Simulation summary

[PBEsol] Cu2ZnGeSeSTe2 in Cm, on the lattice of Cu2ZnSiSeSTe2: softest optical mode frequency at q = 0 (negative if unstable) = 48.54 cm^-1
[PBEsol] strontium magnesium oxide (Sr5MgO6) in C2/m: calculated bandgap energy = 3.3 eV